Task: estimate the optB86b-vdW on r2SCAN geometries result for a neutral Al vacancy in RuAl (Pm-3m) (remark: not checked against measurements; the vacancy wasn't relaxed in its final electronic state; the vacancy reconstructs).
Answer: E$_{form}$ vs. elemental bulk Al 3.70 eV